At the PBEsol level, tetragonal RbCsCaH4 (I4mm) shows a CBM effective mass of 0.73 m_0.
At the HSE06 level, rhombohedral Sn2Pb5Si (R3m) shows a heat of formation of 0.28 eV per atom.
At the r²SCAN level, rhombohedral ordered Mg0.5Zn0.5O (R3m) (at a pressure of 4 GPa) shows a relative volume variation of -2.674 %.
At the PET-MAD-S 1.6 (machine-learned potential) level, monoclinic La2Rh2Ag (P2/m) shows a B_0 of 68 GPa.